1. BiSbTe3 (No. 10), Zn substitutional on Sb (Zn_Sb), ordered alloy: r2SCAN+rVV10 closest zinc–tellurium distance, charge state -1 2.59 Å, distance of the Zn atom from the lattice site, charge -1 1.16 Å